## Ba6 Ir1 O2 (C2/m), (010)-oriented surface, film thickness 6.5 Å
HSE06 hybrid DFT results
computed E_gap: 0.0 eV

## Hf3 Si2 (P4/mbm), (100)-oriented surface, film thickness 7.0 Å
r2SCAN meta-GGA results
E_surf: 2.5 J m-2

## Mg1 Ti1 (P4/nmm), (101)-oriented surface, film thickness 13.7 Å
r2SCAN meta-GGA results
computed E_gap: 0.0 eV

## I4 Mo1 O1 Tl1 (C2), sheet, 2-layer-thick film
TASK results
remark: not the ground state
valence band maximum below the vacuum level: 5.8 eV

## N2 P1 Sn1 Zr4 (P-6m2)
DFT (PBEsol) results
remark: without LO-TO splitting
highest phonon wavenumber at q = 0 (without LO–TO splitting): 506 cm-1

## strontium tungsten oxide (SrWO₄), (010) film, ca. 12 Å thick, in the ordered crystal's own setting
r2SCAN meta-GGA results
computed Eg^dir: 4.300 eV

## Au3 Sn2 Yb2 (C2/m), neutral ytterbium-site vacancy (VYb) (next to 7 Au, 6 Sn and 1 Yb), 42-site supercell, all Δμ = 0 relative to the elemental phases
DFT (PBEsol) results
formation enthalpy: 2.6 eV

## trivanadium tetrasulfide (V₃S₄) (C2/m)
r2SCAN meta-GGA results
remark: not the ground state; doubtful: it includes the strain energy of another functional's geometry
formation energy from the elements: -1.2 eV per atom